Calculated properties

According to DFT-PBE, a sheet of BSb (-1% biaxial strain in its plane) has an E_vac − E_CBM of 4.24 eV. At the DFT (LDA) level, a sheet of W2SSe3 (remark: doubtful) shows an E_vac − E_CBM of 3.97 eV.